First-principles data

Calculations on an O atom (bonded to 2 Si at 1.60 to 1.62 Å with an angle of 131°; 5.0 Å from the defect's centre; 2.5 Å into the amorphous SiO2 from the SiO2/Hf0.5Zr0.5O2 interface nearest the channel's lower face) at an O vacancy (charge +2; 0.9 Å into the amorphous Hf0.5Zr0.5O2 from the SiO2/Hf0.5Zr0.5O2 interface nearest the channel's lower face) in a stack of Hf$_{0.5}$Zr$_{0.5}$O$_{2}$/SiO$_{2}$/Si(001) with HSE06 ΔSCF (remark: atoms' shifts narrowly missed their lab check; one small model of the interface; includes a wider rearrangement of the stack; atoms move off their sites) yield a ΔBE (O 1s, same atom, with defect minus without) of -0.14 eV.
With rev-vdW-DF2 + harmonic transition-state theory, we obtain for inward diffusion of F at the Rh(111) surface (the most weakly bound atom of an adsorbed layer of 5.3 F atoms/nm² (3 per cell), with the others left on the surface, from its most stable site on the surface to that 2.15 to 4.3 Å deep) (remark: not checked against measurements; a lower route may have been missed) a decimal logarithm of the rate constant k in reciprocal seconds at 200 °C of -49.7, a decimal logarithm of the rate constant k in reciprocal seconds at 300 °C of -39.0 and a decimal logarithm of the rate constant k in reciprocal seconds at 400 °C of -31.4.
With PBEsol ΔSCF on r2SCAN+rVV10 geometries, we obtain for a surface Ti atom (bonded to 8 Si, and to Cl and Mo of the adsorbate; 0.1 Å above the adsorbate-free surface's top heavy atom) beside reacted MoOCl4 (split into Cl2Mo (on Si and Ti), O (on Si and Ti) and 2 × Cl (on Ti)) on bare, unpassivated (001) surface of the C54 polymorph of TiSi$_{2}$ (coverage = 0.64/nm2) (remark: its lab check passed, but had no case like this; the thin slab distorts; the surface is metastable, as it has a lower form; other products may be lower) a ΔE$_{B}$(Ti 2p3/2) relative to the substrate line of 0.63 eV.
Calculations on SiHI$_{2}$* dissociation into SiI$_{2}$* and H* on Si-terminated Mo$_{3}$Si(110) with 5.9 preadsorbed O atoms per nm² (supercell area of 1.35 nm²) with optB88-vdW//rev-vdW-DF2 (remark: the same calculation in rev-vdW-DF2 missed its lab check on clean surfaces' barriers; the layer rearranges into a higher form than its reference, and a lower one may exist; an adsorbed state may be short-lived) yield an E$_{TS}$ − E(separately adsorbed products) of 0.48 eV.
With r2SCAN ΔSCF on r2SCAN+rVV10 geometries, we obtain for a surface F atom (bonded to Hf; 1.8 Å below the adsorbate-free surface's top heavy atom) beside intact adsorbed EtSH on amorphous HfO2 with 6.7 F per nm² (coverage 0.84 per nm²) (remark: its lab check passed, but had no case like this; one small patch, and a learned potential made the glass; the surface is metastable, as it has a lower form) a F 1s core-level binding energy (CLBE, from the surface's pre-adsorption vacuum level, aligned to one measured peak) of 690.28 eV.
Calculations on the Ag-H pair ($\mathrm{Ag_{Si}}$–$\mathrm{H_{i}}$) in diamond cubic Si [Fd$\bar{3}$m] (lowest-energy configuration for each charge state) with HSE06 yield an algebraically smallest eigenvalue of P$_{ij}$, the elastic dipole tensor, in the -1 charge state with E$_{F}$ at the valence-band edge (positive if the crystal expands) of 0.4 eV, an intermediate principal value of the force dipole tensor (elastic dipole, positive for dilation of the crystal) in the -1 charge state, E$_{F}$ at the valence band top of 5.9 eV and a P$_{1}$ in the -1 charge state for E$_{F}$ = E$_{v}$ (elastic dipole principal values ordered P$_{1}$ ≥ P$_{2}$ ≥ P$_{3}$, positive for dilatation of the crystal) of 10.9 eV.
Calculations on octafluorocyclobutane adsorbed on bare AlN(10-10) (molecular adsorption, coverage 1.08 nm⁻²) with RPBE-D3//r2SCAN+rVV10 (remark: not checked against measurements) yield an E$_{ads}$ (negative for stable adsorption) of -0.33 eV.
With HISS, we obtain for an As vacancy close to the interface between Al$_{2}$O$_{3}$ and the cation-terminated (001) surface of In$_{0.5}$Ga$_{0.5}$As (2.0 Å beneath interface 1 in In$_{0.5}$Ga$_{0.5}$As, upper cation-terminated (001) In$_{0.5}$Ga$_{0.5}$As–Al$_{2}$O$_{3}$ interface) (remark: one site in one model; includes a wider rearrangement of the stack; the same calculation in HSE06 missed its lab check) a defect transition level (+1/-1) above E$_{V}$ of In$_{0.5}$Ga$_{0.5}$As of 0.83 eV.